formula & space group & case & method & remark & result \\
\hline
gaseous SrH2⁺ & - & doublet, rearranged, cation of: strontium dihydride & ωB97X-D3(BJ) & - & zero-point energy E$_{ZP}$ 0.314 eV \\
interstitial hydrogen in amorphous gallium zinc oxide (Ga:Zn = 1:1) & - & number of atoms: 162, sample index: 4, Fermi level: CBM, reference: ½H$_2$ & HISS & a learned potential made the glass; not checked against measurements & formation energy at the most stable site in charge state +1 -0.25 eV; formation energy of the charge -1 defect at its most stable site, with only hydrides counted in the -1 state -0.32 eV \\
Si substituting for Rh at the Σ3 (112)[1-10] symmetric tilt grain boundary in CsCl-type RhAl & - & substituting for Rh 1.4 Å from the boundary plane, one solute atom per 0.87 nm² & r²SCAN & not checked against measurements & segregation energy relative to a substitutional site in bulk RhAl (negative = favorable segregation) -1.33 eV \\
reaction cyclo[CH(Si)CHCHCHCH]* → (Cp)* + Si* on Si-terminated tetragonal MoSi2(112) & - & - & harmonic transition-state theory on RPBE//rev-vdW-DF2 & the surface itself rearranges & log10 of the site-normalized backward rate constant in s⁻¹ at unit coverages, 300 °C 11.2 \\
gas-phase reaction ReCp(CO)2(NMe3) → ReCp(CO)2 + NMe3 & - & - & PBE0-D3(BJ) & - & Re-L bond length in the reactant (L = leaving ligand, bound through N) 2.239 Å; summed Wiberg-Mayer bond order to the departing ligand 0.39; relaxed force constant of the bond that breaks 149 N/m; Bader charge of the leaving ligand in the reactant 0.13 e; D$_e$ to unrelaxed fragments 196 kJ mol⁻¹ \\
α-quartz SiO2(0001) with 9.7 geminal silanols per nm² & - & etch step (*O)2SiF2 + HCOOH(g) → (*O)SiF2(OCHO) + *OH (HCOOH breaking the Si-O back bond), 1.44 nm² cell & r2SCAN+rVV10 & - & atomic charge of the reacting Si atom at the transition state from Bader analysis 3.36 e; atomic charge of the reacting H atom at the transition state from Bader analysis 0.64 e \\
zinc-blende silicon carbide & - & $\mathrm{Ni_{Si}}$ center, net magnetization 0 μB (q = +2), 1 μB (q = +1) & r2SCAN + one-dimensional multiphonon theory with HSE06 coupling & such values missed their lab check badly, and real capture can be far faster & σ$_p$(T = 300 K) for direct multiphonon capture of a hole at a defect of charge +1 3.7e-18 cm² \\
amorphous phase of In-Ga-Zn-O with 2:3:1 cation stoichiometry & - & O atom (bonded to 2 In and 1 Ga; 3.20 Å from the defect) at interstitial H (charge -1; as H on metal; nearest metals Ga at 1.8 Å, In at 2.0 Å, Ga at 2.8 Å, Ga at 3.0 Å and Ga at 3.2 Å) & HSE06 on r2SCAN geometries & such values missed their lab check; a learned potential made the glass; usually not the lowest form at this charge & nuclear quadrupole coupling constant C_Q of ¹⁷O 5.42 MHz \\
clean TiN(100) & - & inhibitor layer of ethanol (bound by EtOH → C2H5O* + ½ H2), in-plane cell area 1.78 nm² & RPBE//r2SCAN+rVV10 & r2SCAN+rVV10 missed its lab check on layers' densities and losses & reaction energy per added molecule from 6.2 to 6.7 per nm² 0.23 eV \\
MgO & Fm-3m & recoiling Mg atom, bonded to 6 O, 184-atom cell at 0 K, kicked along [0.39 -0.47 -1], 32° from pointing at a bonded neighbour, on a line that passes 1.1 Å from the O atom 1.8 Å ahead, one trajectory after a recoil of 61.6 eV & r2SCAN molecular dynamics & - & E$_{kin}$ of the PKA at 3.05 fs 58.01 eV; E$_{kin}$ of the PKA at 4.6 fs 51.99 eV; E$_{kin}$ of the PKA at 6.75 fs 42.44 eV; E$_{kin}$ of the PKA at 10.37 fs 35.45 eV; E$_{kin}$ of the PKA at 15.11 fs 15.10 eV; E$_{kin}$ of the PKA at 22.88 fs 6.08 eV \\
the reaction CHCH2OH* → CCH2OH* + H* on Ru(0001) & - & - & RPBE//rev-vdW-DF2 & - & activation energy from the adsorbed reactant 0.11 eV \\
Cl⁻ + MoHCl$_2$⁺ ion-pair channel of gas-phase MoHCl$_3$ under electron impact & - & - & PBE0-D3(BJ)//ωB97X-D3(BJ) & not checked against measurements & thermochemical threshold at 0 K 9.14 eV \\
clean p(2×2)-reconstructed Si(100) surface with asymmetric dimers & - & band of the C-H stretch of CH2 bonded to C and N (the higher in wavenumber of 2 such; 2 modes per cell) at the reacting site after the step Hf(NEtMe)4 → Hf(NEtMe)3* + NEtMe*, 1.2 nm² per periodic cell & GGA-PBEsol & the product may have lower forms & intensity-weighted mean harmonic frequency 2947 1/cm \\
reaction Al(C2H5)3* → Al(C2H5)2* + C2H5* on Al-terminated RuAl(100) precovered with 1.9 tmm per nm² & - & 1.07 nm² cell, tmm: trimethylenemethane & harmonic transition-state theory on RPBE//rev-vdW-DF2 & the barrier may be too high, as the path starts above the reactants' lowest state; may be too fast, as any rise to the separated fragments isn't counted; the reactant is unbound in this method, so this means little & log₁₀ of the forward rate constant k$_f$ (s⁻¹) at 200 °C 2.5; log₁₀ of the forward rate constant k$_f$ (s⁻¹) at 300 °C 4.4; log₁₀ of the forward rate constant k$_f$ (s⁻¹) at 400 °C 5.7 \\
clean tungsten (110) surface & - & MoCl5 adsorbed on a full inhibitor layer of butylphosphonic acid (bound by BuPO3H2 → PC4H10O3* + ½ H2; 5.4 per nm²), in-plane cell area 1.48 nm² & r2SCAN+rVV10 & not checked against measurements; the adsorbed precursor is ionized, so this holds only at about one per cell & adsorption energy of the intact molecule, negative when bound -2.08 eV \\
gas-phase reaction Ti(nPr)(OMe)3 → Ti(OMe)3 + nPr & - & - & PBE0-D3(BJ) & - & bond-breaking enthalpy at 298 K 214.8 kJ mol⁻¹; entropy change of the reaction at 298 K and 1 bar 219 J/(mol K) \\
cleavage of the InCl$_3$–CO bond in gas-phase InCl$_3$(CO) & - & - & ωB97M-V//ωB97X-D3(BJ) & not checked against measurements & 0 K bond dissociation energy 0.34 eV \\
surface reaction Ti(CH$_3$)Cl$_3$(ads) + H(ads) → TiCl$_3$(ads) + CH$_4$(ads) on Si-terminated C49 TiSi$_2$(021) (a < c < b setting) & - & - & RPBE//rev-vdW-DF2 & a lower minimum lies just before the saddle; DFT didn't follow the whole path & E$_a$ relative to separately adsorbed reactants 0.93 eV \\
the gas-phase dissociative electron attachment e⁻ + Ta(O)H2 → TaH2⁻ + O & - & - & r2SCAN-D4//ωB97X-D3(BJ) & not checked against measurements; a ground state's spin is unsure & thermochemical threshold at 0 K 7.82 eV \\
bare amorphous InGaZnO4 & - & Cl atom (in Cl2HSi; bonded to Si, and to Zn of the surface) of reacted SiHCl3 (split into Cl2HSi (on O and Zn) and Cl (on Ga)), coverage 0.86 per nm² & HSE06 ΔSCF on r2SCAN+rVV10 geometries & its lab check passed, but had no case like this; one small patch, and a learned potential made the glass; other products may be lower & E$_B$(Cl 2p3/2) (adsorbate-free surface E$_{vac}$ = 0, calibrated to one experimental line) 206.37 eV \\
gas-phase dissociative electron attachment e⁻ + Ru(OMe)2 → Ru(OMe) + OCH3⁻ & - & - & B2GP-PLYP-D3(BJ)//ωB97X-D3(BJ) & not checked against measurements & thermochemical threshold at 0 K 2.01 eV \\
amorphous phase of In-Ga-Zn-O with 1:1:4 cation stoichiometry & - & O atom (bonded to 1 Ga and 2 Zn; to 1 Ga and 3 Zn without the defect; 2.65 Å from the defect) at an O vacancy holding one H (charge -1; as H on metal; the missing O was bonded to 1 In, 1 Ga and 2 Zn; nearest metals Zn at 1.6 Å, In at 1.6 Å, Zn at 2.1 Å, Zn at 2.4 Å and Ga at 2.9 Å) & r²SCAN & such values missed their lab check; a learned potential made the glass; it may ionize in a larger cell; metals trap two of the electrons, and in HSE06 such forms are almost never as stable as charge +1 & nuclear quadrupole coupling constant C_Q of ¹⁷O -2.75 MHz; quadrupolar asymmetry parameter η$_Q$ 0.57 \\
gas-phase ion-pair formation e⁻ + Ru(dmbd) → Ru⁻ + dmbd⁺ + e⁻ & - & dmbd: 2,3-dimethylbutadiene & PBE0-D3(BJ)//ωB97X-D3(BJ) & not checked against measurements; an atom's spin-orbit lowering may be too small & thermochemical threshold at 0 K 9.82 eV \\
zinc-blende boron nitride & - & nearest-neighbor $\mathrm{Vac_{B}}$–$\mathrm{Vac_{N}}$ pair, charge -2, atom: N with 3 B at 1.46 to 1.47 Å, 1.7 Å from the defect & r²SCAN & the vacancy's electrons may be shared out unevenly & ground-state Bader charge of N -2.20 e; Δq$_{Bader}$(N) relative to the pristine bulk -0.01 e \\